Simulation summary

formula & space group & theory & absorptive part of the interband relative permittivity at 0.5 eV & absorptive part of the interband relative permittivity at 0.75 eV & absorptive part of the interband relative permittivity at 1 eV & absorptive part of the interband relative permittivity at 1.25 eV & absorptive part of the interband relative permittivity at 1.5 eV & absorptive part of the interband relative permittivity at 2 eV \\
\hline
La2AsSe & I4_1/amd & r²SCAN+rVV10 & 3.7 & 0.99 & 0.40 & 0.23 & 0.26 & 1.7 \\